We ran WC on LaScNi10 (Pmmm) and found that its mean density of states in a window of roughly ±0.4 eV centred on EF is 1.254 states/eV per atom, its spin polarisation of the electronic states near the Fermi level is -24.52 % and its maximum site-projected spin moment is 0.327 μB.
When the neutral V_Co defect in tetragonal LaCoGeN (P4/nmm) (supercell of 32 atoms) is calculated with HSE06 hybrid DFT, the mean density of states in a window of roughly ±0.4 eV centred on EF is 0.324 states/eV per atom.
We ran r2SCAN meta-GGA on a neutral Sn interstitial in Sn2Ge5C (Pm) (32-atom cell) and found that its mean density of states in a window of roughly ±0.4 eV centred on EF is 0.195 states/eV per atom.
When a neutral Ni vacancy in Zr4CoNi (I422) (24-atom cell) is calculated with HSE12s, the mean density of states in a window of roughly ±0.4 eV centred on EF is 0.918 states/eV per atom.
We ran r2SCAN+D3(BJ)-ATM+SOC on orthorhombic Ta3WS6Se2 (Imm2) and found that its mean density of states in a window of roughly ±0.4 eV centred on EF is 0.470 states/eV per atom.
When CoNi5Zn6 (Cmmm) is calculated with GGA-PBEsol (remark: doubtful: it relaxed to a cell whose proportions differ from the given one's by over 8%), the mean density of states in a window of roughly ±0.4 eV centred on EF is 0.477 states/eV per atom.
When tetragonal PtPdSi (P4/nmm) is calculated with GGA-PBEsol, the mean density of states in a window of roughly ±0.4 eV centred on EF is 0.223 states/eV per atom.
We ran r2SCAN+rVV10+SOC on the Ge_In defect in tetragonal InSn3 (I4/mmm) (1/8 substitution) (remark: doubtful) and found that its mean density of states in a window of roughly ±0.4 eV centred on EF is 0.452 states/eV per atom.
When the Pb_In defect in tetragonal MgIn2Ga9 (P4/mmm) (1/8 substitution) is calculated with GGA-PBEsol, the mean density of states in a window of roughly ±0.4 eV centred on EF is 0.388 states/eV per atom.
When Au13Ag3 (Amm2) is calculated with DFT-LDA (remark: doubtful), the mean density of states in a window of roughly ±0.4 eV centred on EF is 0.267 states/eV per atom.
We ran HSE06 hybrid DFT on the neutral Ge_Ir defect (4-fold site) in orthorhombic La2AgIr3Ge4 (C222) (supercell of 30 atoms) and found that its mean density of states in a window of roughly ±0.4 eV centred on EF is 0.407 states/eV per atom.
We ran GGA-PBEsol on the neutral Cu_Pd defect in rhombohedral Sc4PdCu2Ga (R-3m) (supercell of 32 atoms) and found that its mean density of states in a window of roughly ±0.4 eV centred on EF is 0.761 states/eV per atom.